{"formula": "1L-PdSe2 on a Ru(10-11) electrode", "xc": "r²SCAN+rVV10 with HSE06 band edges", "remark": "the sheet didn't stay whole; this method failed a lab check: a barrier's change between two contacts, against spectra", "electron barrier [eV]": 1.35, "hole barrier [eV]": 0.895}
{"formula": "F-43m GaAs(110) on Cmcm BaCu4S3(011)", "xc": "r²SCAN+rVV10", "work of separation [J/m²]": 0.715, "shortest distance across [Å]": 2.28, "interface dipole [eV]": 0.628}
{"formula": "monolayer HfS2 on Td-WTe2", "xc": "r²SCAN+rVV10", "unrelaxed work of separation [J/m²]": 0.253, "spacing [Å]": 3.34, "work function of the contact [eV]": 4.66, "change of vacuum level on adding the sheet [eV]": 0.480}
{"formula": "F-43m AlSb(110) on I41/amd HfSiO4(100)", "xc": "r²SCAN+rVV10 with HSE06 band edges", "valence offset (film less substrate) [eV]": 4.76, "conduction offset (film less substrate) [eV]": -0.979}
{"formula": "Pt2Si(112)/K2O(110) interface, lattice match 3", "xc": "r²SCAN+rVV10", "shortest distance across [Å]": 1.66, "interface dipole [eV]": 4.43}
{"formula": "ErAs(100)/cubic CdSe(100) interface", "xc": "r²SCAN+rVV10", "shortest distance across [Å]": 2.65, "interface dipole [eV]": -0.409}
{"formula": "ThNi2(10-10) on top of tetragonal GeO2(100)", "xc": "r²SCAN+rVV10 with HSE06 band edges", "remark": "this method failed a lab check: a barrier's change between two metals on one substrate", "electron barrier [eV]": -0.0863, "hole barrier [eV]": 3.84}
{"formula": "ferroelectric orthorhombic HfO2(100) grown on MgTi2O5(110)", "xc": "r²SCAN+rVV10 with HSE06 band edges", "valence offset (film less substrate) [eV]": 0.0164, "conduction offset (film less substrate) [eV]": 1.61}
{"formula": "I4/m Nb5Se4(100) on I4/mmm Li2CN2(101), fit 2", "xc": "r²SCAN+rVV10 with HSE06 band edges", "remark": "this method failed a lab check: a barrier's change between two metals on one substrate", "electron barrier [eV]": 2.69, "hole barrier [eV]": 2.23}
{"formula": "δ′-Ti2N", "sg": "I41/amd", "case": "(001) surface", "xc": "r²SCAN", "work function [eV]": 3.59}
{"formula": "CdTe(111)B/rhombohedral Al2O3(0001) interface, lattice match 2", "xc": "r²SCAN+rVV10", "work of separation [J/m²]": 1.08, "shortest distance across [Å]": 2.26, "interface dipole [eV]": -1.03}
{"formula": "Cu(110) on top of NbFeSb(110)", "xc": "r²SCAN+rVV10 with HSE06 band edges", "remark": "this method failed a lab check: a barrier's change between two metals on one substrate", "electron barrier [eV]": 0.586, "hole barrier [eV]": 0.670}
{"formula": "In(110)/HfGe2(010) interface, lattice match 2", "xc": "r²SCAN+rVV10", "work of separation [J/m²]": 1.68, "shortest distance across [Å]": 2.81, "contact potential [eV]": 0.197}
{"formula": "Fe2Co3", "sg": "I4/mmm", "xc": "r²SCAN", "density [g/cm³]": 8.48, "energy above competing phases [meV/atom]": 0, "cohesive energy [eV/atom]": 4.88, "states at Fermi level [per eV per atom]": 0.42}
{"formula": "P-3m1 SrMg2Sb2(10-11) on P3121 GeO2(10-10)", "xc": "r²SCAN+rVV10 with HSE06 band edges", "valence offset (film less substrate) [eV]": 4.12, "conduction offset (film less substrate) [eV]": -0.0153}
{"formula": "V8N(100)/rhombohedral LaAlO3(11-20) interface", "xc": "r²SCAN+rVV10", "remark": "this method failed a lab check: work of separation", "work of separation [J/m²]": 2.59}
{"formula": "Fm-3m Cu(111) on P-6m2 TaN(11-20)", "xc": "r²SCAN+rVV10", "work of separation [J/m²]": 3.05, "shortest distance across [Å]": 2.02, "contact potential [eV]": 0.303}
{"formula": "SrFI/PdSe2 van der Waals heterostructure", "xc": "r²SCAN+rVV10", "binding energy [meV/Å²]": 10.4, "spacing [Å]": 3.55, "interface dipole [eV]": -0.110}
{"formula": "rhombohedral Ca2AsI", "sg": "R-3m, rhombohedral", "xc": "r²SCAN+rVV10", "magnetic moment [μB/atom]": 0.00}
{"formula": "InAlP2(001)–Ni interface", "xc": "r²SCAN with HSE06 band edges", "remark": "this method failed a lab check: a barrier's change between two contacts on one III–V crystal; this method failed a lab check: a barrier's change between two nitrides or other such compounds on Si or Ge", "electron barrier [eV]": 1.07, "hole barrier [eV]": 1.16}
{"formula": "Sn(100)/PbF2(110) (fluorite type)", "xc": "r²SCAN+rVV10 with HSE06 band edges", "electron barrier [eV]": 2.22}
{"formula": "trigonal Pr2O3(0001)/tetragonal BaTiO3(110) interface, lattice match 3", "xc": "r²SCAN+rVV10", "work of separation [J/m²]": 1.54, "shortest distance across [Å]": 1.89, "interface dipole [eV]": -0.917}
{"formula": "F-43m ZnSe(110) on P21/c Ca3WO6(001), fit 4", "xc": "r²SCAN+rVV10", "work of separation [J/m²]": 1.05, "shortest distance across [Å]": 1.92, "interface dipole [eV]": 1.78}
{"formula": "Ca3BN3(110) grown on Rb2Se(111)", "xc": "r²SCAN+rVV10 with HSE06 band edges", "valence offset (film less substrate) [eV]": 1.97, "conduction offset (film less substrate) [eV]": 0.629}
{"formula": "ZnTe(110) grown on SrZnO2(001)", "xc": "r²SCAN+rVV10 with HSE06 band edges", "valence offset (film less substrate) [eV]": 2.31, "conduction offset (film less substrate) [eV]": 0.487}
{"formula": "Cr3Si(100)/Si2CN4(100) interface", "xc": "r²SCAN+rVV10", "shortest distance across [Å]": 1.93, "interface dipole [eV]": -0.780}
{"formula": "FeP2(010)/PbSe(110) interface, lattice match 2", "xc": "r²SCAN+rVV10", "work of separation [J/m²]": 0.753, "shortest distance across [Å]": 2.31, "interface dipole [eV]": 1.25}
{"formula": "P6/mmm AlB2(0001) on Fd-3m ZnRh2O4(111)", "xc": "r²SCAN+rVV10", "remark": "this method failed a lab check: work of separation", "work of separation [J/m²]": 3.53}
{"formula": "Hf(0001)/IrGe4(0001) interface", "xc": "r²SCAN+rVV10", "work of separation [J/m²]": 4.04, "shortest distance across [Å]": 2.63, "contact potential [eV]": 0.0536}
{"formula": "P-3m1 PtS2(0001) on I-42d CuGaS2(101)", "xc": "r²SCAN+rVV10", "work of separation [J/m²]": 0.404, "shortest distance across [Å]": 2.20, "interface dipole [eV]": 0.0882}
{"formula": "In2Se3-tet/HfNCl van der Waals heterostructure", "xc": "HSE06 with r²SCAN's spin-orbit shift", "calculated lower sheet's gap [eV]": 3.37, "calculated upper sheet's gap [eV]": 1.50}
{"formula": "LiRhO2(10-14) grown on CuRhO2(01-12)", "xc": "r²SCAN+rVV10 with HSE06 band edges", "valence offset (film less substrate) [eV]": -0.227, "conduction offset (film less substrate) [eV]": 0.864}